With RPBE//rev-vdW-DF2, we obtain for the bond-breaking step (CH3)2NNH2* → N(CH3)2* + NH2* on Mo(110) with a pre-adsorbed PhEt layer of 1.7 nm⁻² (1.75 nm² cell, PhEt: ethylbenzene) (remark: the search may have missed a lower arrangement of the layer; any barrier to entering the layer is left out) an energy of the transition state relative to the gas-phase reactant of 0.60 eV.
With HSE06 ΔSCF, we obtain for a Ga atom (bonded to 3 N at 1.98 to 2.03 Å and 1 Ga at 2.62 Å; 1.8 Å from the defect's centre; 3.8 Å into the GaN from the interface) at an N vacancy (charge -1; 4.4 Å into the GaN from the interface) in a stack of SiO2 on GaN(1-100) (remark: atoms' shifts narrowly missed their lab check; one small model of the interface) a core-level Ga 2p binding-energy shift (relative to the mean line inside the GaN without the defect) of -0.98 eV.